{"formula": "a-InGaZnO (In:Ga:Zn = 5:1:3)", "case": "O atom (bonded to 3 In and 1 Ga at 2.00 to 2.25 Å), quenched structure 6, no defects", "xc": "r²SCAN", "remark": "such values missed their lab check; a learned potential made the glass", "¹⁷O quadrupolar coupling constant C_Q [MHz]": 4.15, "electric field gradient asymmetry parameter": 0.13}
{"formula": "a-InGaZnO (In:Ga:Zn = 2:1:3)", "case": "O atom (neighbours Zn at 1.89 Å (which has 4 O), Zn at 1.96 Å (5 O), Zn at 2.09 Å (5 O), In at 2.12 Å (4 O); 2.89 Å from the defect) at interstitial H (charge -1; as H on metal; nearest metals In at 1.8 Å, Zn at 2.4 Å, Zn at 2.5 Å, In at 2.8 Å and Zn at 3.0 Å)", "xc": "r²SCAN", "remark": "such values missed their lab check; a learned potential made the glass; usually not the lowest form at this charge", "¹⁷O quadrupolar coupling constant C_Q [MHz]": 1.46, "electric field gradient asymmetry parameter": 0.68}
{"formula": "a-In-Zn-O (cation ratio In:Zn = 2:1)", "case": "O atom (bonded to 3 In and 1 Zn; 2.42 Å from the defect) at an O vacancy with one H 4.4 Å away (charge -1; as H on metal; the missing O was bonded to 2 In and 2 Zn; the metals nearest to the vacant site are In at 1.8 Å, In at 2.0 Å, Zn at 2.2 Å, Zn at 3.2 Å and In at 3.5 Å)", "xc": "r²SCAN", "remark": "such values missed their lab check; a learned potential made the glass; the structure isn't a minimum in HSE06; it may ionize in a larger cell; metals trap two of the electrons, and in HSE06 such forms are almost never as stable as charge +1", "¹⁷O quadrupolar coupling constant C_Q [MHz]": 3.92, "electric field gradient asymmetry parameter": 0.47}
{"formula": "a-InGaZnO (In:Ga:Zn = 1:1:4)", "case": "O atom (bonded to 1 In, 1 Ga and 1 Zn; 2.99 Å from the defect) at an O vacancy holding one H (charge +1; as H on metal; the missing O was bonded to 1 In and 2 Zn; nearest metals Zn at 1.7 Å, Zn at 1.7 Å, Zn at 2.8 Å, In at 3.0 Å and In at 3.3 Å)", "xc": "r²SCAN", "remark": "such values missed their lab check; a learned potential made the glass; includes a lasting rearrangement of the glass", "¹⁷O quadrupolar coupling constant C_Q [MHz]": 3.99, "electric field gradient asymmetry parameter": 0.11}
{"formula": "amorphous In-Ga-Zn oxide (In:Ga:Zn = 1:3:6)", "case": "O atom (bonded to 1 Ga and 3 Zn; 3.20 Å from the defect) at an O vacancy holding one H (charge -1; as H on metal; the missing O was bonded to 1 Ga and 3 Zn; nearest metals Zn at 1.7 Å, Ga at 1.8 Å, Zn at 2.1 Å, Zn at 2.1 Å and Ga at 3.4 Å)", "xc": "LAK on r2SCAN geometries", "remark": "such values missed their lab check; a learned potential made the glass; it may ionize in a larger cell; metals trap two of the electrons, and in HSE06 such forms are almost never as stable as charge +1", "¹⁷O quadrupolar coupling constant C_Q [MHz]": 2.70}
{"formula": "a-Ga-Zn-O (cation ratio Ga:Zn = 1:5)", "case": "O atom (bonded to 4 Zn; 3.17 Å from the defect) at an O vacancy (charge +2; the missing O was bonded to 4 Zn; nearest metals Zn at 2.3 Å, Zn at 2.4 Å, Zn at 2.6 Å, Zn at 3.3 Å and Zn at 3.4 Å)", "xc": "HSE06 on r2SCAN geometries", "remark": "such values missed their lab check; a learned potential made the glass; the sign means little, as η is near 1", "¹⁷O quadrupolar coupling constant C_Q [MHz]": 3.17}
{"formula": "amorphous Ga2O3", "case": "O atom (bonded to 3 Ga at 1.90 to 1.98 Å), defect-free, quenched sample 8", "xc": "HSE06 on r2SCAN geometries", "remark": "such values missed their lab check; a learned potential made the glass", "¹⁷O quadrupolar coupling constant C_Q [MHz]": 5.61}
{"formula": "a-In-Zn-O (cation ratio In:Zn = 1:1)", "case": "O atom (bonded to 3 In at 2.07 to 2.14 Å), quenched structure 6, no defects", "xc": "r²SCAN", "remark": "such values missed their lab check; a learned potential made the glass", "¹⁷O quadrupolar coupling constant C_Q [MHz]": 5.09, "electric field gradient asymmetry parameter": 0.18}
{"formula": "amorphous Ga-Zn oxide (Ga:Zn = 1:2)", "case": "O atom (bonded to 1 Ga and 3 Zn; 2.89 Å from the defect) at an O vacancy (charge 0; the missing O was bonded to 1 Ga and 3 Zn; nearest metals Zn at 1.7 Å, Zn at 1.8 Å, Zn at 1.9 Å, Ga at 3.0 Å and Zn at 3.2 Å)", "xc": "r²SCAN", "remark": "such values missed their lab check; a learned potential made the glass; includes a lasting rearrangement of the glass; the sign means little, as η is near 1", "¹⁷O quadrupolar coupling constant C_Q [MHz]": 3.40, "electric field gradient asymmetry parameter": 0.94}
{"formula": "a-InGaZnO (In:Ga:Zn = 1:3:2)", "case": "O atom (bonded to 2 Ga and 1 Zn at 1.82 to 2.00 Å), quenched structure 8, no defects", "xc": "r²SCAN", "remark": "such values missed their lab check; a learned potential made the glass", "¹⁷O quadrupolar coupling constant C_Q [MHz]": 5.57, "electric field gradient asymmetry parameter": 0.08}
{"formula": "amorphous In-Zn oxide (In:Zn = 1:2)", "case": "O atom (bonded to 2 In and 2 Zn; to 2 In and 3 Zn without the defect; 2.38 Å from the defect) at interstitial H (charge -1; as a hydroxyl; nearest metals Zn at 2.5 Å, Zn at 2.6 Å, Zn at 2.7 Å, Zn at 2.8 Å and Zn at 2.9 Å)", "xc": "LAK on r2SCAN geometries", "remark": "such values missed their lab check; a learned potential made the glass; it may ionize in a larger cell; metals trap two of the electrons, and in HSE06 such forms are almost never as stable as charge +1; includes a lasting rearrangement of the glass", "¹⁷O quadrupolar coupling constant C_Q [MHz]": -3.33}
{"formula": "amorphous Ga-Zn oxide (Ga:Zn = 5:1)", "case": "O atom (bonded to 2 Ga and 1 Zn; 1.61 Å from the defect) at interstitial H (charge -1; as a hydroxyl; nearest metals Ga at 2.4 Å, Ga at 2.5 Å, Ga at 2.5 Å, Ga at 2.6 Å and Zn at 2.6 Å)", "xc": "HSE06 on r2SCAN geometries", "remark": "such values missed their lab check; a learned potential made the glass; metals trap two of the electrons; includes a lasting rearrangement of the glass", "¹⁷O quadrupolar coupling constant C_Q [MHz]": 4.27}
{"formula": "a-In-Ga-O (cation ratio In:Ga = 3:1)", "case": "O atom (bonded to 2 In and 1 Ga; to 3 In and 1 Ga without the defect; 3.21 Å from the defect) at an O vacancy (charge +2; the missing O was bonded to 4 In; nearest metals In at 2.2 Å, In at 2.4 Å, In at 2.7 Å, In at 2.7 Å and In at 3.3 Å)", "xc": "r²SCAN", "remark": "such values missed their lab check; a learned potential made the glass; includes a lasting rearrangement of the glass", "¹⁷O quadrupolar coupling constant C_Q [MHz]": -4.20, "electric field gradient asymmetry parameter": 0.52}
{"formula": "a-In-Zn-O (cation ratio In:Zn = 1:3)", "case": "O atom (bonded to 3 In and 1 Zn; 1.92 Å from the defect) at interstitial H (charge +1; as a hydroxyl; nearest metals Zn at 2.3 Å, In at 2.5 Å, In at 2.5 Å, In at 2.7 Å and In at 2.8 Å)", "xc": "LAK on r2SCAN geometries", "remark": "such values missed their lab check; a learned potential made the glass", "¹⁷O quadrupolar coupling constant C_Q [MHz]": 3.40}
{"formula": "a-InGaZnO (In:Ga:Zn = 3:1:1)", "case": "O atom (bonded to 4 In; 2.58 Å from the defect) at an O vacancy holding one H (charge +1; as H on metal; the missing O was bonded to 2 In, 1 Ga and 1 Zn; nearest metals Ga at 1.7 Å, In at 2.2 Å, In at 2.3 Å, Zn at 2.7 Å and Ga at 3.2 Å)", "xc": "LAK on r2SCAN geometries", "remark": "such values missed their lab check; a learned potential made the glass; includes a lasting rearrangement of the glass", "¹⁷O quadrupolar coupling constant C_Q [MHz]": -2.84}
{"formula": "a-InGaZnO (In:Ga:Zn = 3:1:2)", "case": "O atom (bonded to 2 In and 1 Ga; 2.77 Å from the defect) at an O vacancy with one H 4.4 Å away (charge -1; as H on metal; the missing O was bonded to 3 In; the metals nearest to the vacant site are In at 1.5 Å, In at 2.2 Å, Ga at 2.5 Å, In at 2.7 Å and In at 3.5 Å)", "xc": "r²SCAN", "remark": "such values missed their lab check; a learned potential made the glass; it may ionize in a larger cell; metals trap two of the electrons, and in HSE06 such forms are almost never as stable as charge +1; includes a lasting rearrangement of the glass", "¹⁷O quadrupolar coupling constant C_Q [MHz]": 4.99, "electric field gradient asymmetry parameter": 0.28}